Simulation summary

With HSE06 hybrid DFT, we obtain for tetragonal Y2Cr2O7 (I4_1/a, No. 88) an ion-clamped dielectric constant of 5.89, an optical refractive index of 2.43, a linear birefringence of 0.005, a reflectance in the transparent region below the gap of 0.173 and an electronic part of the polarisability (α_el) of 18.2 Å³ per formula unit.
With r2SCAN and PBEsol, we obtain for orthorhombic RbGd2CuS4 (Cmcm, No. 63) a frequency of the highest polar LO mode of 325 cm^-1.
With r2SCAN meta-GGA, we obtain for monoclinic NaGeSbO5 (C2/c, No. 15) (evaluated at temperature T = 600 K) a median mean free path of heat carriers of 6.2 nm, a median speed of heat-carrying phonons of 2.9 km/s and a median lifetime of the phonons responsible for heat conduction of 1.7 ps.
Calculations on tetragonal Hg2GeSiAs4 (I-4, No. 82) with r2SCAN + spin-orbit coupling (remark: The undoped crystal's own electrons and holes change the coefficient by 10 μV/K or more up to 10¹⁹ per cm³ at 300 K, up to 10¹⁹ at 600 K and up to 10²⁰ at 900 K, and the second set's often at heavier doping and lower temperature too. Those values, of which some even have their sign reversed, hang on the gap, and on giving electrons and holes the same relaxation time. r2SCAN usually makes a gap too narrow) yield a n_i(300 K) of 7.3e+17 per cm³, a n_i(600 K) of 2.9e+18 per cm³ and a n_i(900 K) of 7.4e+18 per cm³.